DFT results

formula & symmetry & theory & result \\
\hline
La4Fe & Fdd2 & DFT-r2SCAN & average Bader charge of La 0.40 e; average Bader charge of Fe -1.58 e \\
Ba3In2MoO9 & P-3m1 & DFT-r2SCAN & average Bader charge of Ba 1.60 e; average Bader charge of In 1.97 e; average Bader charge of Mo 2.85 e; average Bader charge of O -1.29 e \\
C$_9$H$_{12}$N$_2$O$_3$S & P-1, no. 2 & r2SCAN+rVV10 & average Bader charge of C 0.36 e; average Bader charge of H 0.17 e; average Bader charge of O -1.27 e; average Bader charge of N -1.35 e; average Bader charge of S 1.27 e \\
hafnium zirconium silicide HfZrSi & Ima2, no. 46 & DFT-r2SCAN & average Bader charge of Hf 0.69 e; average Bader charge of Zr 0.98 e; average Bader charge of Si -1.66 e \\
intermetallic Ti$_4$AgIn$_3$ & I4/mmm, no. 139 & DFT-r2SCAN & average Bader charge of Ti 0.95 e; average Bader charge of Ag -1.22 e; average Bader charge of In -0.86 e \\
intermetallic LaNi$_2$In$_5$ & Immm, no. 71 & DFT-r2SCAN & average Bader charge of La 1.51 e; average Bader charge of Ni -0.67 e; average Bader charge of In -0.03 e \\
CuAu-type BiNa & - & r2SCAN+rVV10 & average Bader charge of Na 0.81 e; average Bader charge of Bi -0.81 e \\
ScCu9Sn2 & R-3m & DFT-r2SCAN & average Bader charge of Sc 1.65 e; average Bader charge of Cu -0.23 e; average Bader charge of Sn 0.20 e \\
S$_3$SeSnSr$_2$ & Ama2, no. 40 & r2SCAN+rVV10 & average Bader charge of Sr 1.55 e; average Bader charge of Sn 1.48 e; average Bader charge of Se -1.08 e; average Bader charge of S -1.17 e \\
silver magnesium fluoride AgMgF$_4$ & P2$_1$/c, no. 14 & DFT-r2SCAN & average Bader charge of Ag 1.30 e; average Bader charge of Mg 1.80 e; average Bader charge of F -0.78 e \\
dysprosium rhodium germanide Dy$_4$Rh$_7$Ge$_6$ & Im-3m, no. 229 & DFT-r2SCAN & average Bader charge of Dy 1.67 e; average Bader charge of Rh -0.74 e; average Bader charge of Ge -0.25 e \\
cobalt manganese gallium oxide CoMnGaO$_4$ & P4$_1$22, no. 91 & r2SCAN+U & average Bader charge of Co 1.38 e; average Bader charge of Mn 1.82 e; average Bader charge of Ga 1.98 e; average Bader charge of O -1.30 e \\
intermetallic LaAu$_2$Sn$_2$ & I4/mmm, no. 139 & DFT-r2SCAN & average Bader charge of La 1.70 e; average Bader charge of Au -1.07 e; average Bader charge of Sn 0.22 e \\
barium strontium cobalt nitride BaSr$_4$Co$_2$N$_4$ & P4/ncc, no. 130 & DFT-r2SCAN & average Bader charge of Ba 1.31 e; average Bader charge of Sr 1.39 e; average Bader charge of Co 0.04 e; average Bader charge of N -1.74 e \\
GdSSeTl & R3m, no. 160 & r2SCAN+rVV10 & average Bader charge of Tl 0.59 e; average Bader charge of Gd 1.88 e; average Bader charge of Se -1.19 e; average Bader charge of S -1.28 e \\
C24H12 & P21/c & r2SCAN+rVV10 & average Bader charge of C -0.02 e; average Bader charge of H 0.05 e \\
intermetallic Hf$_2$TaPt$_9$ & P4/mmm, no. 123 & DFT-r2SCAN & average Bader charge of Hf 2.01 e; average Bader charge of Ta 1.80 e; average Bader charge of Pt -0.65 e \\
zirconium palladium phosphide Zr$_2$Pd$_2$P$_3$ & C2/m, no. 12 & DFT-r2SCAN & average Bader charge of Zr 1.74 e; average Bader charge of Pd -0.29 e; average Bader charge of P -0.97 e \\
cesium neptunium selenide CsNpSe$_2$ & P6$_3$/mmc, no. 194 & r2SCAN+rVV10 & average Bader charge of Cs 0.77 e; average Bader charge of Np 1.80 e; average Bader charge of Se -1.28 e \\
Fr2K(CO3)2 & C2/m & DFT-r2SCAN & average Bader charge of Fr 0.91 e; average Bader charge of K 0.89 e; average Bader charge of C 2.37 e; average Bader charge of O -1.24 e \\
barium aluminum silicide Ba$_4$Al$_3$Si & Pmm2, no. 25 & DFT-r2SCAN & average Bader charge of Ba 1.11 e; average Bader charge of Al -0.79 e; average Bader charge of Si -2.06 e \\
Ti3Ru2Pd & P4/mmm & DFT-r2SCAN & average Bader charge of Ti 1.43 e; average Bader charge of Ru -1.49 e; average Bader charge of Pd -1.31 e \\
Y5ZnS4 & I4/m & DFT-r2SCAN & average Bader charge of Y 1.72 e; average Bader charge of Zn -1.99 e; average Bader charge of S -1.65 e \\
barium bromide BaBr$_4$ & P-1, no. 2 & r2SCAN+rVV10 & average Bader charge of Ba 1.58 e; average Bader charge of Br -0.39 e \\
intermetallic LaMg$_2$In$_2$ & P4/nmm, no. 129 & DFT-r2SCAN & average Bader charge of La 1.36 e; average Bader charge of Mg 1.36 e; average Bader charge of In -2.04 e \\
intermetallic CrRh$_6$Cu & P4/mmm, no. 123 & DFT-r2SCAN & average Bader charge of Cr 1.05 e; average Bader charge of Rh -0.22 e; average Bader charge of Cu 0.26 e \\
MgRuO4 & Pnc2 & DFT-r2SCAN & average Bader charge of Mg 1.77 e; average Bader charge of Ru 2.27 e; average Bader charge of O -1.01 e \\
CsV2Br6 & C2/m & r2SCAN+U+rVV10 & average Bader charge of Cs 0.88 e; average Bader charge of V 1.51 e; average Bader charge of Br -0.65 e \\
intermetallic Ba$_2$PtZn & Amm2, no. 38 & DFT-r2SCAN & average Bader charge of Ba 1.09 e; average Bader charge of Pt -1.63 e; average Bader charge of Zn -0.56 e \\
UTl3I7 & P1, No. 1 & r2SCAN+U & average Bader charge of Tl 0.64 e; average Bader charge of U 2.05 e; average Bader charge of I -0.57 e \\
strontium palladium phosphide SrPd$_4$P$_2$ & P4$_2$/mnm, no. 136 & DFT-r2SCAN & average Bader charge of Sr 1.40 e; average Bader charge of Pd -0.16 e; average Bader charge of P -0.39 e \\
hafnium iron phosphide HfFeP & P-62m, no. 189 & DFT-r2SCAN & average Bader charge of Hf 1.61 e; average Bader charge of Fe -0.02 e; average Bader charge of P -1.58 e \\